compound, space group, method, calculated band gap [eV]
SrPdNiGa5, "Imm2, orthorhombic", HSE06, 0.00